According to r2SCAN+rVV10//rev-vdW-DF2, the reaction N2H4* → 2 NH2* on Mo(110) precovered with 1.7 (Cp) per nm² (1.75 nm² cell) (remark: the same calculation in rev-vdW-DF2 missed its lab check on clean surfaces' barriers; any barrier to entering the layer is left out) has an ETS relative to the gas-phase reactant of -1.21 eV.